Mn2FeIr (space group I-4m2)
functional: r2SCAN + SOC
magnetic anisotropy constant K: 5.08 MJ/m³
magnetic anisotropy energy (MAE): 0.57 meV per magnetic atom
μ₀H_K: 18 T
magnetic hardness parameter √(K/(μ₀M_s²)): 3.62
theoretical limit of the magnetic energy product (BH)_max: 97 kJ/m³
total spin magnetisation (μ₀M_spin): 0.70 T

Hf3Ti2Ge3 (space group P63/mcm)
functional: r²SCAN
ρλ along the worst axis: 30.8 ×10⁻¹⁶ Ω m²

Hf6Pd7Ga16 (space group Fm-3m)
functional: r²SCAN
imaginary part of the dielectric constant due to interband transitions at 0.5 eV: 47
imaginary part of the dielectric constant due to interband transitions at 0.75 eV: 32
imaginary part of the dielectric constant due to interband transitions at 1 eV: 29
imaginary part of the dielectric constant due to interband transitions at 1.25 eV: 35
imaginary part of the dielectric constant due to interband transitions at 1.5 eV: 32
imaginary part of the dielectric constant due to interband transitions at 2 eV: 26

Na2TmWO4(PO4) (space group Ibca)
functional: r²SCAN
VB1–VB2 splitting: 0.00 eV

ZrNbAl2 (space group P4/mmm)
functional: r²SCAN
partial DOS of Zr 4d states at EF per eV and Zr atom: 0.63
partial DOS of Nb 4d states at EF per eV and Nb atom: 0.86
partial DOS of Al 3p states at EF per eV and Al atom: 0.17

YSc2Al2 (space group Cmcm)
functional: r²SCAN
width of the energy range where the principal components of Re ε differ in sign: 0.00 eV
mean imaginary part of the interband dielectric function from 800 to 2500 nm: 29

In2CrSe4 (space group Imma)
functional: r2SCAN+rVV10
elastic stiffness constant C44: 28.4 GPa
elastic stiffness constant C55: 28.7 GPa
elastic stiffness constant C66: 7.0 GPa

RaPb2P2 (space group R-3m)
functional: r2SCAN+rVV10 shifted to the HSE06 gap
n(E ⊥ c) at 589 nm: 4.77
index of refraction along c at a wavelength of 589 nm: 3.74

TlBa2InI6 (space group R3)
functional: r2SCAN+rVV10
Tl 6s electron count per atom (filled states): 2.0
VBM-referenced center of mass of the occupied Tl 6s partial DOS: -4.34 eV
Tl 6p electron count per atom (filled states): 1.0
Ba 5p electron count per atom (filled states): 6.0
VBM-referenced center of mass of the occupied Ba 5p partial DOS: -13.11 eV
In 5s electron count per atom (filled states): 2.0

K2ReF6 (space group P-3m1)
functional: r²SCAN
mean Re spin magnetic moment including the spin polarization it induces: 3 μ_B

AgBi3O6 (space group P21/c)
functional: r2SCAN shifted to the HSE06 gap
long-wavelength index of refraction: 2.50
electronic part of the relative permittivity (εel): 6.26
refractive index at 589 nm: 2.83
Δn (long-wavelength limit): 0.086
birefringence at 589 nm: 0.183
energy at which direct absorption first reaches 1 per micrometre: 2.32 eV

Sr3Ca2Ir (space group C2/c)
functional: r2SCAN+rVV10
net magnetization: 0.03 μB per atom

VFe2Zn (space group Fm-3m)
functional: r²SCAN
mean atoms-in-molecules (AIM) basin volume for V: 10.9 Å3
mean atoms-in-molecules (AIM) basin volume for Fe: 13.4 Å3
mean atoms-in-molecules (AIM) basin volume for Zn: 12.9 Å3

Mg4NbPd5 (space group P4/mmm)
functional: r²SCAN
bulk modulus: 120 GPa

La2Zn4GeSi3 (space group P-4m2)
functional: r²SCAN
elastic stiffness constant C11: 117 GPa
elastic stiffness constant C12: 63.2 GPa
elastic stiffness constant C13: 63.3 GPa
elastic stiffness constant C33: 145 GPa
elastic stiffness constant C44: 58.6 GPa
elastic stiffness constant C66: 38.1 GPa

Ni4Ga3Si (space group R3)
functional: r²SCAN
average volume per atom: 11.9 Å³/atom

Fe3Al (triiron aluminide) (space group Pm-3n)
functional: r²SCAN
net magnetization: 1.82 μB per atom
observed: Fe3Al (Fm-3m): saturation moment per atom = 1.3 μB

Sr2CrN3 (space group Cmcm)
functional: HSE06
calculated energy gap: 0.00 eV

LiNpSn2Br8 (space group P2/m)
functional: r2SCAN+rVV10
saturation magnetization: 0.12 T

AgRhF5 (space group C2/c)
functional: r²SCAN
density-of-states mass of conduction electrons: 3.6 m0
effective conduction band density of states (300 K): 1.7e+20 cm^-3
energy difference from the first conduction band to the next with the same spin: 0.00 eV
separation between the spin-up and spin-down conduction band minima: 0.81 eV
effective mass (holes): 1.3 m0
hole density-of-states effective mass: 3.4 m0

CeNpPO (space group Cmc21)
functional: r2SCAN+rVV10
average volume per atom: 22.8 Å³/atom

La2Pd3As (space group Fmmm)
functional: r²SCAN
electric field gradient Vzz at As: -7.79 ×10²¹ V/m²
asymmetry parameter of the electric field gradient at As: 0.02
size of the As NMR quadrupolar coupling CQ: 58.6 MHz
max. NQR freq. (As): 29.3 MHz

AgMnCrS4 (space group Imma)
functional: r²SCAN
shear modulus: 26.9 GPa
Young's modulus: 73.0 GPa
Poisson ratio: 0.35
theoretical density: 4.37 g/cm^3
bulk modulus: 83.6 GPa
universal anisotropy: 0.38

Tl2In3Br5 (space group C2/m)
functional: r2SCAN + SOC
spin-orbit-induced spin splitting in the valence band: 0.00 meV
spin-splitting parameter α of the valence band: 0.00 eV Å
conduction-band spin splitting: 0.00 meV
k-linear conduction-band spin-splitting coefficient: 0.00 eV Å